monoclinic NbTaSc₂O₈ (space group #5)
functional: DFT-r2SCAN
volume per atom: 11 Å³/atom